DFT results

CaF2 (space group I41/amd, No. 141) / DFT-PBE / density 2.33 g/cm³ / cohesive energy 5.28 eV/atom [observed: CaF2 (Fm-3m): density = 3.18 g/cm³ (natural), cohesive energy = 370.6 kcal/mol (experimental atomization energy per formula unit)]
Sr8Fe2O7N2 (space group C2/m, No. 12) / r2SCAN+rVV10 / net magnetic moment 0.00 μB per atom